amorphous InGaZnO4, Ga atom (bonded to 5 O at 1.83 to 2.06 Å), defect-free, quenched sample 3; r2SCAN (remark: such values missed their lab check; a learned potential made the glass); ⁷¹Ga NMR quadrupolar coupling parameter C_Q -21.3 MHz; asymmetry parameter of the nuclear quadrupole interaction 0.62